Computed values

Compound  Case  Method  Remark  Result
α-cristobalite SiO2(101) with 4.9 single silanols per nm²  C atom (bonded to 2 H, C and Ga; one of 3 alike) of intact adsorbed GaEt3, coverage 0.61 per nm²  PBEsol ΔSCF on r2SCAN+rVV10 geometries  its lab check passed, but had no case like this  C 1s BE (vs. E_vac of the adsorbate-free surface, one-point calibration to experiment) 288.93 eV
bare Cu(111)  C atom (in C6H15InN; bonded to 2 H, N and C) of reacted (3-dimethylaminopropyl)dimethylindium (split into C6H15InN (on Cu) and CH3 (on Cu)), coverage 1.14 per nm²  PBEsol ΔSCF on r2SCAN+rVV10 geometries  its lab check passed, but had no case like this; other products may be lower  carbon 1s electron binding energy below the Fermi level after calibration against a single experimental peak 285.66 eV
amorphous HfO2 surface at a coverage of 6.7 OH per nm²  C atom (in CH2O; bonded to 2 H and O, and to O of the surface) of reacted HCHO (turned into CH3O2 (with OH from the slab, on Hf)), at a coverage of 0.84/nm²  r2SCAN ΔSCF on r2SCAN+rVV10 geometries  its lab check passed, but had no case like this; one small patch, and a learned potential made the glass; other products may be lower  C 1s BE (vs. E_vac of the adsorbate-free surface, one-point calibration to experiment) 291.93 eV
Si(100)-2×1 surface saturated with H–Si–Si–OH dimers, all oriented the same way within a row  C atom (in C8H25N4Zr; bonded to 3 H and N; one of 8 alike) of reacted Zr(NMe2)4 (turned into C8H25N4Zr (with H from the slab, on O)), at a coverage of 0.85/nm²  r2SCAN ΔSCF on r2SCAN+rVV10 geometries  its lab check passed, but had no case like this; other products may be lower  C 1s BE (vs. E_vac of the adsorbate-free surface, one-point calibration to experiment) 290.14 eV
bare Ru(0001)  C atom (in C9H10O3Ru; bonded to 2 H and C, and to 3 Ru of the surface) of reacted tricarbonyl(2,3-dimethylbutadiene)ruthenium (split into C8H10O2Ru (on Ru) and CO (on Ru)), coverage 0.99 per nm²  PBEsol ΔSCF on r2SCAN+rVV10 geometries  its lab check passed, but had no case like this; other products may be lower  carbon 1s electron binding energy below the Fermi level after calibration against a single experimental peak 284.77 eV
bare TiN(100)  C atom (in C3H8N; bonded to 3 H and C) of the adsorbed product of the step Hf(NEtMe)4 → Hf(NEtMe)3* + NEtMe*, coverage 0.86 per nm²  RPBE ΔSCF on r2SCAN+rVV10 geometries  its lab check passed, but had no case like this; the product may have lower forms; the hole is probably overscreened in this small cell  carbon 1s electron binding energy below the Fermi level after calibration against a single experimental peak 285.77 eV
bare α-Al2O3(0001)  C atom (in CHO2; bonded to H and 2 O) of reacted HCOOH (split into CHO2 (on Al) and H (on O)), coverage 0.73 per nm²  HSE06 ΔSCF on r2SCAN+rVV10 geometries  other products may be lower; less sure, as electrons probably drifted into a level that the hole pulls down  C 1s BE (vs. E_vac of the adsorbate-free surface, one-point calibration to experiment) 293.76 eV
NH2- and NH-covered beta-phase Si3N4(0001) (6.0 and 6.0 per nm², respectively)  C atom (in CH3AlCl; bonded to 3 H and Al) of the adsorbed product of the step N-H* + AlMe2Cl → N-AlMeCl* + CH4, at a coverage of 0.67/nm²  PBEsol ΔSCF on r2SCAN+rVV10 geometries  its lab check passed, but had no case like this; the product may have lower forms  C 1s BE (vs. E_vac of the adsorbate-free surface, one-point calibration to experiment) 287.44 eV
gaseous isopropoxodimethylaluminium (AlMe2(OiPr))  C atom (bonded to H, O and 2 C), isolated molecule  HSE06 ΔSCF on r2SCAN+rVV10 geometries  its lab check passed, but lacked some of these elements  C 1s core-electron binding energy (CEBE) relative to vacuum after calibration to a single measured line 291.94 eV; EB(C 1s) − EB(C 1s of C bonded to 4 H in gas-phase CH4) 1.10 eV
gaseous (3-dimethylaminopropyl)dimethylindium (InMe2(dmp))  C atom (bonded to 2 H and 2 C), isolated molecular species  HSE06 ΔSCF on r2SCAN+rVV10 geometries  its lab check passed, but lacked some of these elements  C 1s core-electron binding energy (CEBE) relative to vacuum after calibration to a single measured line 290.38 eV; EB(C 1s) − EB(C 1s of C bonded to 4 H in gas-phase CH4) -0.46 eV
bare Rh(111) slab  C atom (bonded to 3 H and N; one of 6 alike) of intact adsorbed ZrCp(NMe2)3, at a coverage of 1.01/nm²  RPBE ΔSCF on r2SCAN+rVV10 geometries  its lab check passed, but had no case like this  carbon 1s electron binding energy below the Fermi level after calibration against a single experimental peak 285.36 eV
gaseous triethoxoantimony (Sb(OEt)3)  C atom (bonded to 3 H and C; one of 3 alike), isolated molecular species  RPBE ΔSCF on r2SCAN+rVV10 geometries  its lab check passed, but lacked some of these elements  C 1s core-electron binding energy (CEBE) relative to vacuum after calibration to a single measured line 290.38 eV; EB(C 1s) − EB(C 1s of C bonded to 4 H in gas-phase CH4) -0.46 eV